Calculated properties

Bi₂AgSr₂ (space group C2/m) / r²SCAN+rVV10 / Im ε_inter at ħω = 3 eV: 13 / Im ε_inter at ħω = 5 eV: 5.7
FeCeSiN (space group P4/nmm) / r2SCAN meta-GGA / Im ε_inter at ħω = 0.5 eV: 29 / Im ε_inter at ħω = 0.75 eV: 19 / Im ε_inter at ħω = 1 eV: 15 / Im ε_inter at ħω = 1.25 eV: 14 / Im ε_inter at ħω = 1.5 eV: 15 / Im ε_inter at ħω = 2 eV: 16
Ir₇Sc (space group Fm3̄m) / r2SCAN meta-GGA / Im ε_inter at ħω = 0.5 eV: 140 / Im ε_inter at ħω = 0.75 eV: 113 / Im ε_inter at ħω = 1 eV: 55 / Im ε_inter at ħω = 1.25 eV: 46 / Im ε_inter at ħω = 1.5 eV: 38 / Im ε_inter at ħω = 2 eV: 31
Zn₆Ti (space group R3̄m) / r2SCAN meta-GGA / Im ε_inter at ħω = 0.5 eV: 45 / Im ε_inter at ħω = 0.75 eV: 28 / Im ε_inter at ħω = 1 eV: 26 / Im ε_inter at ħω = 1.25 eV: 23 / Im ε_inter at ħω = 1.5 eV: 20 / Im ε_inter at ħω = 2 eV: 15
Sn₂NiLa (space group Cmcm) / r2SCAN meta-GGA / Im ε_inter at ħω = 0.5 eV: 34 / Im ε_inter at ħω = 0.75 eV: 20 / Im ε_inter at ħω = 1 eV: 19 / Im ε_inter at ħω = 1.25 eV: 22 / Im ε_inter at ħω = 1.5 eV: 21 / Im ε_inter at ħω = 2 eV: 17
AuAs₂ (space group Pa3̄) / r2SCAN meta-GGA / Im ε_inter at ħω = 0.5 eV: 45 / Im ε_inter at ħω = 0.75 eV: 36 / Im ε_inter at ħω = 1 eV: 21 / Im ε_inter at ħω = 1.25 eV: 20 / Im ε_inter at ħω = 1.5 eV: 21 / Im ε_inter at ħω = 2 eV: 26
NiAs-type CoS (space group P63/mmc) / r2SCAN meta-GGA / Im ε_inter at ħω = 3 eV: 7.9 / Im ε_inter at ħω = 5 eV: 4.1
NiHf₂Si (space group P2₁/m) / r2SCAN meta-GGA / Im ε_inter at ħω = 3 eV: 11 / Im ε_inter at ħω = 5 eV: 9.1
La2Ir3CuSn4 (space group P-4m2) / r2SCAN meta-GGA / Im ε_inter at ħω = 3 eV: 8.9 / Im ε_inter at ħω = 5 eV: 8.8
SrCaCu10 (space group Pmmm) / r2SCAN meta-GGA / Im ε_inter at ħω = 3 eV: 7.1 / Im ε_inter at ħω = 5 eV: 4.6
AlPd₂ScSr (space group I4̄m2) / r2SCAN meta-GGA / Im ε_inter at ħω = 0.5 eV: 68 / Im ε_inter at ħω = 0.75 eV: 24 / Im ε_inter at ħω = 1 eV: 23 / Im ε_inter at ħω = 1.25 eV: 23 / Im ε_inter at ħω = 1.5 eV: 16 / Im ε_inter at ħω = 2 eV: 14
Ir₅NbTa₄ (space group P4/mmm) / r2SCAN meta-GGA / Im ε_inter at ħω = 0.5 eV: 35 / Im ε_inter at ħω = 0.75 eV: 20 / Im ε_inter at ħω = 1 eV: 9.3 / Im ε_inter at ħω = 1.25 eV: 5.7 / Im ε_inter at ħω = 1.5 eV: 5.0 / Im ε_inter at ħω = 2 eV: 15